Compound & Symmetry & Functional & Result \\
\hline
LaPtO$_3$ (lanthanum platinum oxide) & No. 57 & r2SCAN meta-GGA & electron mass (along c) 0.96 m_e; electron mass (along a) 12 m_e \\
intermetallic YAuZn & No. 189 & r2SCAN meta-GGA & permittivity at 633 nm (ε1) 1.6; permittivity at 633 nm (ε2) 18 \\
intermetallic CaLa$_5$Zn$_6$ & No. 65 & r2SCAN meta-GGA & nearest neighbours (Ca–Zn) 3.19 Å; nearest neighbours (La–Zn) 3.20 Å \\
Zr4SnC2P & P-6m2 & r2SCAN meta-GGA & states at Fermi level with spin-orbit coupling 0.26 per eV per atom \\
Cs$_3$ICl$_2$ & No. 164 & r2SCAN + SOC & valence spin splitting 0.00 meV; valence spin splitting coefficient α 0.00 eV Å; conduction spin splitting 0.00 meV; conduction spin splitting coefficient α 0.00 eV Å \\
SrCo$_2$AsP & No. 107 & r2SCAN meta-GGA & field gradient Vzz (P) 1.63 ×10²¹ V/m²; field gradient's asymmetry (P) 0.00 \\
LaYSbO2 & I4mm & r2SCAN meta-GGA & states at the Fermi level per eV per atom of its element (La 5d) 0.061; states at the Fermi level per eV per atom of its element (La 4f) 0.019; states at the Fermi level per eV per atom of its element (Y 4d) 0.057; states at the Fermi level per eV per atom of its element (Sb 5s) 0.016; states at the Fermi level per eV per atom of its element (Sb 5p) 0.55; states at the Fermi level per eV per atom of its element (O 2p) 0.013 \\
CrTiNbO$_6$ (chromium titanium niobium oxide) & No. 102 & r2SCAN+U & electrons per atom (filled shells, Cr 3d) 4.0; band centre from the valence band top (filled shells, Cr 3d) -2.14 eV; electrons per atom (filled shells, Ti 3d) 1.8; band centre from the valence band top (filled shells, Ti 3d) -4.02 eV; electrons per atom (filled shells, Nb 4d) 2.4; band centre from the valence band top (filled shells, Nb 4d) -4.60 eV \\
CaZr(PO$_4$)$_2$ & No. 12 & r2SCAN shifted to the HSE06 gap & refractive index at long wavelengths 1.70; electronic permittivity 2.88; refractive index at 589 nm 1.72; birefringence at long wavelengths 0.051; birefringence at 589 nm 0.055; Abbe number 53 \\
YbLu$_2$Po$_4$ & No. 10 & r2SCAN+rVV10 & plasma frequency 0.52 eV; rms Fermi velocity 1.78 ×10⁵ m/s; resistivity times mean free path 511 ×10⁻¹⁶ Ω m²; lowest plasma frequency 0.25 eV; highest plasma frequency 0.62 eV; resistivity times mean free path along best axis 388 ×10⁻¹⁶ Ω m² \\
C8H18Cd2Cl4N2O6 & P21/c & r2SCAN+rVV10 shifted to the HSE06 gap & refractive index at long wavelengths 1.67; electronic permittivity 2.80; refractive index at 589 nm 1.69; birefringence at long wavelengths 0.061; birefringence at 589 nm 0.064; Abbe number 50 \\
intermetallic VNi$_4$Pd$_3$ & No. 139 & r2SCAN meta-GGA & field gradient Vzz (V) 0.24 ×10²¹ V/m²; field gradient's asymmetry (V) 0.00; quadrupole coupling size (V) 0.298 MHz; highest NQR line (V) 0.064 MHz; field gradient Vzz (Ni) -2.30 ×10²¹ V/m²; field gradient's asymmetry (Ni) 0.11 \\
Ba$_2$Rh$_4$InSb$_3$ (barium rhodium indium antimonide) & No. 115 & r2SCAN meta-GGA & net magnetic moment 0.00 μB per atom \\
Ca$_2$Rh$_3$IrP$_4$ (calcium rhodium iridium phosphide) & No. 115 & r2SCAN meta-GGA & states at Fermi level with spin-orbit coupling 0.33 per eV per atom; cohesive energy with spin-orbit coupling 4.98 eV/atom \\
Li$_2$MnHfS$_4$ (lithium manganese hafnium sulfide) & No. 10 & r2SCAN shifted to the HSE06 gap & refractive index at long wavelengths 2.55; electronic permittivity 6.51; refractive index at 589 nm 2.81; birefringence at long wavelengths 0.230; birefringence at 589 nm 0.430; onset of direct absorption at 1 per μm 2.22 eV \\
Mn$_3$SnO$_8$ (manganese tin oxide) & No. 3 & r2SCAN+U & net magnetic moment 0.00 μB per atom \\